Simulation summary

crystal  symmetry  case  functional  remark  result
Ca3Pd4Al4  I-42m, no. 121  Pt substituting for Pd, 1/12 substitution  DFT (r2SCAN)  -  near-Fermi-level density of states (DOS, window half-width ≈ 0.4 eV) 0.456 states/eV per atom
In2MnZr2S6  C2/m, no. 12  -  DFT (PBEsol)  not the ground state  magnetization M 0.45 μ_B/atom
SrLaAs2O8  I-4, no. 82  neutral Sr self-interstitial, 24-atom cell, chemical potentials of the pure elements  MACE-MPA-0 (machine-learned potential)  -  defect formation energy -4.40 eV
FeIrB  -  slab cut parallel to the (100) plane, about 8 Å thick, orientation given in the ordered crystal's axes, with manganese in place of the outermost iron  DFT (r2SCAN)  -  magnetization M 1.07 μ_B/atom
Ag4CdHgBr8  Amm2  -  GFN1-xTB (tight binding)  -  atomic volume 33.6 A^3/atom
TiSn3S4Se4  C2  neutral Cu interstitial, 24-atom cell, from the pure elements  DFT (PBEsol)  -  defect formation energy -0.74 eV
Y6BiSe5  C2/m  neutral N interstitial, 36-atom cell, from the pure elements  hybrid DFT (HSE06)  doubtful: it includes the strain energy of another functional's geometry  defect formation energy -1.63 eV
Ca2Pd3Al4Ge  P-4m2, no. 115  -  r2SCAN+rVV10+SOC  -  near-Fermi-level density of states (DOS, window half-width ≈ 0.4 eV) 0.431 states/eV per atom